With r2SCAN, we obtain for Nb4ZnSi (space group P4/mcc) a bulk modulus B of 185 GPa.
Calculations on InNb₃O₉ (space group P2₁) with r2SCAN yield a maximum thickness-shear electromechanical coupling coefficient k² of 8.3 %.
Calculations on the (213̄4) surface of Ca₃WO₆ (space group R3̄) with r²SCAN+rVV10 yield a specific surface energy of 1.20 J/m2.
Calculations on CuRh₂Te₄ (space group Fd3̄m) with r2SCAN yield a bulk modulus B of 82 GPa.
With r²SCAN+rVV10, with independent particles, we obtain for Y₅Sb₄S (space group I4/m) an Im(ñ) of the film at 248 nm of 2.07 and a film n at 248 nm of 2.27.
With r2SCAN, we obtain for the (21-31) surface of Ca4IrO6 (space group R-3c) a specific surface energy of 1.24 J/m2.
With Eliashberg theory (on r²SCAN's linear response, with PBEsol's spin-orbit correction), we obtain for sudburyite (PdSb) (space group P6₃/mmc) a Sommerfeld constant from r2SCAN with any spin-orbit coupling correction included of 3.16 mJ/(mol K²), a T_c (anisotropic Eliashberg, r2SCAN, any SOC correction included) of 1.3 K, a r2SCAN electron-phonon coupling constant λ including any spin-orbit correction of 0.55, a r2SCAN-based isotropic Migdal–Eliashberg critical temperature corrected for spin-orbit interaction where applicable of 1.1 K, a London magnetic penetration depth of the defect-free crystal (r2SCAN plus any SOC correction) of 37 nm and a clean-limit coherence length (r2SCAN, with any SOC correction) of 734 nm.
With AMSET (on r²SCAN's bands), we obtain for Ba₂YAg₅S₆ (space group C2/m) an electron drift mobility in the photodiode of 24.7 cm²/(V s) and a μ_p in the photodiode of 9.4 cm²/(V s).
With r²SCAN+U, we obtain for RbFeTi₃O₈ (space group Cm) a maximum local magnetic moment of 3.97 μ_B, a magnetization of 0.00 T and an E(lowest non-FM order) − E(FM) of -3 meV per magnetic atom.
Calculations on tetragonal Mo₅Si₃ (space group I4/mcm) with r²SCAN+rVV10 yield a ΔE_f of -0.41 eV atom⁻¹. In the lab, it shows a formation enthalpy of -285 kJ/mol (298 K).
Calculations on Mg₄TeSe₂S (space group P6₃/mmc) with r²SCAN+rVV10 yield a ΔE_f of -1.37 eV atom⁻¹.
Calculations on HgCl₂ (space group Pnma) with rev-vdW-DF2 yield a ΔE_f of -0.73 eV atom⁻¹. When it is measured, the formation enthalpy is -0.7949 eV/atom (orthorhombic, 298 K).